First-principles data

Calculations on orthorhombic Rb2AuAlC6 (Pmm2, #25) with r2SCAN yield a magnetization M of 0.00 Bohr magnetons per atom. With r2SCAN+U, we obtain for monoclinic Pt2CrO6 (C2/m, #12) (remark: the magnetic order is undecided) a magnetization M of 0.23 Bohr magnetons per atom. Calculations on SrZn2N2 (I41/amd) with r2SCAN yield a magnetization M of 0.00 Bohr magnetons per atom. With r2SCAN, we obtain for orthorhombic Rb2OsO4 (Cmc2_1, #36) a magnetization M of 0.00 Bohr magnetons per atom. With r2SCAN, we obtain for tetragonal Mg4Mn2As2Te3 (I-4m2, #119) a magnetization M of 0.00 Bohr magnetons per atom. With r2SCAN+rVV10, we obtain for tetragonal KLiS (P4/nmm, #129) a magnetization M of 0.00 Bohr magnetons per atom. Calculations on tetragonal Li3MnSb2 (P4_2/nmc, #137) with r2SCAN yield a magnetization M of 0.67 Bohr magnetons per atom. With r2SCAN+U, we obtain for α-sodium trioxovanadate(V) a magnetization M of 0.00 Bohr magnetons per atom. Calculations on trigonal BaAg2Se2 (P-3m1, #164) with r2SCAN yield a magnetization M of 0.00 Bohr magnetons per atom. With PBE, we obtain for U5IrBi3 (P63/mcm) a magnetization M of 1.65 Bohr magnetons per atom. With r2SCAN, we obtain for cubic Ca2NiPt (Fm-3m, #225) a magnetization M of 0.00 Bohr magnetons per atom. With r2SCAN, we obtain for trigonal RhGe2Se6 (P-31m, #162) a magnetization M of 0.00 Bohr magnetons per atom. Calculations on tetragonal CsFeS2 (I-4m2, #119) with PBE yield a magnetization M of 0.00 Bohr magnetons per atom. Calculations on CuZn2AlSe4 (P-42c) with r2SCAN+rVV10 yield a magnetization M of 0.00 Bohr magnetons per atom. Calculations on Cs2RbAs7 (P1) with r2SCAN yield a magnetization M of 0.00 Bohr magnetons per atom. Calculations on trigonal actinium(III) oxide (Ac2O3) (P-3m1, #164) with PBE yield a magnetization M of 0.00 Bohr magnetons per atom. With r2SCAN, we obtain for trigonal La3O4 (P-3m1, #164) a magnetization M of 0.00 Bohr magnetons per atom. Calculations on tetragonal La4Y2Pb2C (I4/mmm, #139) with r2SCAN+rVV10 yield a magnetization M of 0.00 Bohr magnetons per atom. With r2SCAN+D4, we obtain for Zn2P2Se6 (R-3) a magnetization M of 0.00 Bohr magnetons per atom. Calculations on YNi3CuAl (P2/m) with r2SCAN yield a magnetization M of 0.00 Bohr magnetons per atom. Calculations on RbHgNbF6 (F-43m) with r2SCAN yield a magnetization M of 0.00 Bohr magnetons per atom. Calculations on tetragonal Na2CdS2 (P4_2/nmc, #137) with r2SCAN yield a magnetization M of 0.00 Bohr magnetons per atom. Calculations on Fe2TiO5 (Cmcm) with PBE yield a magnetization M of 0.00 Bohr magnetons per atom. With PBEsol, we obtain for rhombohedral Cu3Ti3S8 (R-3m, #166) a magnetization M of 0.00 Bohr magnetons per atom. With r2SCAN+U, we obtain for monoclinic LiZnFeV2O8 (Cm, #8) a magnetization M of 0.00 Bohr magnetons per atom. Calculations on orthorhombic Mn3Bi2 (Ibam, #72) with r2SCAN yield a magnetization M of 1.01 Bohr magnetons per atom. Calculations on tetragonal Cr4ReB3 (I4/mcm, #140) with r2SCAN yield a magnetization M of 0.00 Bohr magnetons per atom. With rev-vdW-DF2, we obtain for rhombohedral hexaiododisilane (SiI3) (R-3, #148) a magnetization M of 0.00 Bohr magnetons per atom. With r2SCAN, we obtain for RbReF5 (P4/mmm) a magnetization M of 0.00 Bohr magnetons per atom. With r2SCAN+rVV10, we obtain for monoclinic K2AgFeCl6 (P2_1/c, #14) a magnetization M of 0.00 Bohr magnetons per atom. With r2SCAN+rVV10, we obtain for trigonal Cu2Cr5Se8 (P-3m1, #164) a magnetization M of 1.07 Bohr magnetons per atom. Calculations on Pr2S3F (P2/m) with r2SCAN (remark: 4f moments left out) yield a magnetization M of 0.00 Bohr magnetons per atom.